According to HSE06, a Te dopant on a Sb site in orthorhombic antimony selenide in #62 (site 4c at 0.03 0.25 0.17) has a (1+/1-) thermodynamic transition level above the valence band edge of 0.88 eV and a (1+/1-) thermodynamic transition level below the conduction band edge of 0.57 eV.
According to r2SCAN, a defect pair of a Mo-site vacancy and a Nb dopant on a Mo site in 2H-molybdenum disulfide has a (0/1-) thermodynamic transition level above the valence band edge of -0.11 eV and a (1-/2-) thermodynamic transition level above the valence band edge of 0.44 eV.
According to HSE06, an O-site vacancy in monoclinic ZrGe2O6 in #15 (site 8f at 0.13 0.49 0.95) (remark: further charges may be stable) has a (2+/0) thermodynamic transition level above the valence band edge of 3.10 eV, a (2+/0) thermodynamic transition level below the conduction band edge of 2.96 eV, a (0/2-) thermodynamic transition level above the valence band edge of 5.06 eV and a (0/2-) thermodynamic transition level below the conduction band edge of 0.99 eV.
According to r2SCAN with HSE06 band edges, a Ca-site vacancy in hexagonal CaAgP in #189 has a (0/1-) thermodynamic transition level above the valence band edge of 0.02 eV, a (0/1-) thermodynamic transition level below the conduction band edge of 0.13 eV, a (1-/2-) thermodynamic transition level above the valence band edge of 0.09 eV and a (1-/2-) thermodynamic transition level below the conduction band edge of 0.06 eV.
At the PBE0 level, a defect pair of a N dopant on an O site and a Hf dopant on a Ga site in monoclinic gallium oxide shows a (3+/2+) thermodynamic transition level above the valence band edge of 1.31 eV, a (2+/1+) thermodynamic transition level above the valence band edge of 1.72 eV and a (1+/0) thermodynamic transition level above the valence band edge of 2.09 eV.
According to r2SCAN+rVV10 with HSE06 band edges, a Te-site vacancy in orthorhombic digallium pentatelluride in #36 (site 4a at 0 0.14 0.57) (remark: further charges may be stable) has a (0/2-) thermodynamic transition level above the valence band edge of 1.03 eV and a (0/2-) thermodynamic transition level below the conduction band edge of 0.21 eV.
At the HSE06 level, a Ga-site vacancy in tetragonal Ga2TeSe2 in #109 (remark: further charges may be stable) shows a (1+/1-) thermodynamic transition level above the valence band edge of 0.78 eV, a (1+/1-) thermodynamic transition level below the conduction band edge of 1.74 eV, a (1-/2-) thermodynamic transition level above the valence band edge of 2.06 eV, a (1-/2-) thermodynamic transition level below the conduction band edge of 0.46 eV, a (2-/3-) thermodynamic transition level above the valence band edge of 2.06 eV and a (2-/3-) thermodynamic transition level below the conduction band edge of 0.46 eV.
According to DD-RSH-CAM, an O dopant on a Sb site in monoclinic KSb in #14 (site 4e at 0.32 0.6 0.29) has a (1+/0) thermodynamic transition level above the valence band edge of 0.62 eV, a (1+/0) thermodynamic transition level below the conduction band edge of 0.86 eV, a (0/1-) thermodynamic transition level above the valence band edge of 0.81 eV and a (0/1-) thermodynamic transition level below the conduction band edge of 0.67 eV.